DFT results

Compound	Space group	Method	Incompressibility [GPa]
Cd₃Cs₂GeAs₄	C222, No. 21	r²SCAN+rVV10	29
CoSb2-type RhP₂	-	r²SCAN+rVV10	186
TbFeH3	Pm-3m	PBE	120
Ni₂HfSi₂	I4/mmm, No. 139	r2SCAN	190